First-principles data

Compound, Case, Method, Remark, Result
elementary step HCOOH* → COOH* + H* on the Ru(0001) surface precovered by 1.3 chd nm⁻², "1.59 nm² cell, chd: 1,3-cyclohexadiene", RPBE//rev-vdW-DF2, the search may have missed a lower arrangement of the layer, transition-state energy relative to the adsorbed reactant 0.43 eV; E_TS − E(separately adsorbed products) 1.00 eV
the reaction SiH(CH3)3* → Si(CH3)3* + H* on Mo(110) precovered with 8.0 Cl per nm², 1.12 nm² cell, rev-vdW-DF2, "this method missed its lab check on clean surfaces' barriers; the layer rearranges into a higher form than its reference, and a lower one may exist", transition-state energy relative to the adsorbed reactant 0.66 eV; saddle-point energy with respect to the gaseous reactant 0.30 eV
surface reaction AlBr2I* → AlBrI* + Br* on aluminum-terminated D023-ZrAl3(110), -, optB88-vdW//rev-vdW-DF2, the same calculation in rev-vdW-DF2 missed its lab check, transition-state energy relative to the adsorbed reactant 0.02 eV; saddle-point energy with respect to the gaseous reactant -2.41 eV
the reaction Si2Cl6* → SiCl2SiCl3* + Cl* on Si-terminated NbSi2(10-12) precovered with 3.9 CH3O per nm², 1.53 nm² cell, r2SCAN+rVV10//rev-vdW-DF2, "the same calculation in rev-vdW-DF2 missed its lab check on clean surfaces' barriers; the surface itself rearranges; the layer rearranges into a higher form than its reference, and a lower one may exist; an adsorbed state may be short-lived", transition-state energy relative to the adsorbed reactant 0.65 eV
dissociation of adsorbed H2 into 2 adsorbed H on Al-terminated Al3Ta(110) precovered with Al at 17.2 atoms/nm², A = 1.4 nm², optB88-vdW//rev-vdW-DF2, "the same calculation in rev-vdW-DF2 missed its lab check on clean surfaces' barriers; a stray imaginary mode, so a lower structure may lie near", transition-state energy relative to the adsorbed reactant 1.17 eV
the reaction Ti(CH3)Cl* → Ti(CH3)* + Cl* on Si/Ti-terminated C54-TiSi2(131) (axes a < b < c), -, RPBE//rev-vdW-DF2, -, transition-state energy relative to the adsorbed reactant 1.29 eV
"SiCl4* → SiCl3* + Cl* on TaSi2(10-12), Si-terminated, 6.5 CH3O nm⁻² precoverage", A = 1.53 nm², rev-vdW-DF2, "this method missed its lab check on clean surfaces' barriers; the barrier may be too high, as the path starts above the reactants' lowest state; the surface itself rearranges; the layer rearranges into a higher form than its reference, and a lower one may exist; the barrier may be too low, as DFT didn't follow the whole path", transition-state energy relative to the adsorbed reactant 1.32 eV; saddle-point energy with respect to the gaseous reactant 1.01 eV
reaction Rh(hfac)(CO)2* → Rh(CF3C(O)CC(CF3)O)(CO)2* + H* on Rh(111) precovered with 7.6 H per nm², "1.57 nm² cell, hfac: hexafluoroacetylacetonate", RPBE//rev-vdW-DF2, -, "transition-state energy relative to the adsorbed reactant 1.30 eV; saddle-point energy with respect to the gaseous reactant 1.31 eV; transition-state destabilisation relative to the clean surface, both energies referenced to the gas (positive = less stable) 0.44 eV"